First-principles data

r2SCAN+rVV10 predicts that MgCp2 adsorbed on bare NiAl(110) (not dissociated, surface concentration 1.08E14 cm-2) (remark: partly dissociated, with a bond stretched by over 18%) has a shortest bond from adsorbate Mg to surface Al of 2.93 Å, a shortest bond from adsorbate Mg to surface Ni of 2.65 Å, a shortest bond from adsorbate C to surface Ni of 2.13 Å, a largest change in Mg-C bond length on adsorption of 2.239 Å and a largest change in C-C bond length on adsorption of 0.037 Å.